{"compound": "ZrAuIn", "space_group": "P-6m2, no. 187", "method": "v2-sregTM", "remark": "doubtful: the cell's symmetry or starting geometry may have kept it from a lower structure", "density of electronic states g(E) within roughly 0.4 eV on either side of the Fermi level [states/eV per atom]": 0.615}
{"compound": "Ta3Mo3Al2C4", "space_group": "P3m1, no. 156", "method": "WC", "density of electronic states g(E) within roughly 0.4 eV on either side of the Fermi level [states/eV per atom]": 0.573}
{"compound": "HfSn4Se9Te", "space_group": "P3m1, no. 156", "system": "on the lattice of HfPt4Se9Te", "method": "HSE06", "density of electronic states g(E) within roughly 0.4 eV on either side of the Fermi level [states/eV per atom]": 0.060}
{"compound": "TiMoN2", "space_group": "P-6, no. 174", "method": "r2SCAN", "density of electronic states g(E) within roughly 0.4 eV on either side of the Fermi level [states/eV per atom]": 0.180}
{"compound": "rock-salt indium arsenide", "space_group": "Fm-3m, no. 225", "method": "r2SCAN+D4", "density of electronic states g(E) within roughly 0.4 eV on either side of the Fermi level [states/eV per atom]": 0.494}
{"compound": "B2 ruthenium aluminide", "method": "rMS-RPBEl", "density of electronic states g(E) within roughly 0.4 eV on either side of the Fermi level [states/eV per atom]": 0.762}
{"compound": "Ti8Mo2NiPt", "space_group": "I4/mmm, no. 139", "method": "OFR2", "density of electronic states g(E) within roughly 0.4 eV on either side of the Fermi level [states/eV per atom]": 1.323}
{"compound": "SrCaLa2Pd4As4", "space_group": "C2/m, no. 12", "method": "r2SCAN", "density of electronic states g(E) within roughly 0.4 eV on either side of the Fermi level [states/eV per atom]": 0.305, "maximum zone-centre vibrational frequency of the computational cell [cm-1]": 224.3, "ΔE_mix vs. P-3m1 SrLaPd2As2 and P-3m1 CaLaPd2As2 [meV per atom]": 5.062}
{"compound": "Y3GeSe2", "space_group": "C2/m, no. 12", "method": "LDA", "density of electronic states g(E) within roughly 0.4 eV on either side of the Fermi level [states/eV per atom]": 0.313}
{"compound": "Nb10GaGe", "space_group": "C2/m, no. 12", "method": "vdW-DF-cx", "density of electronic states g(E) within roughly 0.4 eV on either side of the Fermi level [states/eV per atom]": 0.880}
{"compound": "Ta10MoW", "space_group": "C2/m", "method": "PBEsol", "density of electronic states g(E) within roughly 0.4 eV on either side of the Fermi level [states/eV per atom]": 1.113, "G_VRH [GPa]": 70.48, "VRH-averaged elastic modulus E [GPa]": 191.0, "maximum zone-centre vibrational frequency of the computational cell [cm-1]": 200.8, "ΔE_mix vs. P2/m Ta5Mo and P2/m Ta5W [meV per atom]": -0.146, "polycrystalline Poisson's ratio ν (Hill average)": 0.355}
{"compound": "Ga4Al2N5Sb", "space_group": "P3m1, no. 156", "method": "LDA", "density of electronic states g(E) within roughly 0.4 eV on either side of the Fermi level [states/eV per atom]": 0.098}
{"compound": "Pd2InAl2", "space_group": "C2/m, no. 12", "method": "PBEsol", "density of electronic states g(E) within roughly 0.4 eV on either side of the Fermi level [states/eV per atom]": 0.273, "maximum zone-centre vibrational frequency of the computational cell [cm-1]": 328.8}
{"compound": "Ta2N", "space_group": "P-31m", "method": "LDA", "density of electronic states g(E) within roughly 0.4 eV on either side of the Fermi level [states/eV per atom]": 0.366}
{"compound": "Pb2Ge7Si", "space_group": "Cm, no. 8", "method": "r2SCAN", "density of electronic states g(E) within roughly 0.4 eV on either side of the Fermi level [states/eV per atom]": 0.085, "maximum zone-centre vibrational frequency of the computational cell [cm-1]": 368.1}
{"compound": "NbIr3", "space_group": "P63/mmc", "method": "AM05", "density of electronic states g(E) within roughly 0.4 eV on either side of the Fermi level [states/eV per atom]": 0.424}